Calculated properties

Na$_{2}$AgCl$_{3}$ (I4/mmm, #139), (100) facet, 7.8-Å-thick slab; HSE06; ionisation energy 6.24 eV
ZnCdSiF$_{8}$ (Cm, #8); r2SCAN (remark: doubtful); hole effective mass m$_{h}$* harmonically averaged over directions 3.705 m₀
ScPt$_{9}$Sn$_{2}$ (P4/mmm, #123), In substitutional on Sn, substituted fraction x = 1/4; r2SCAN+SOC (remark: doubtful: it includes the strain energy of another functional's geometry); substitutional energy -0.29 eV
Hf$_{3}$RhCu$_{2}$Al$_{3}$ (P31m, #157), neutral Rh-on-Al antisite, periodic cell with 54 atoms; r2SCAN; N(E) within ~0.4 eV of E$_{F}$ 0.605 states/eV per atom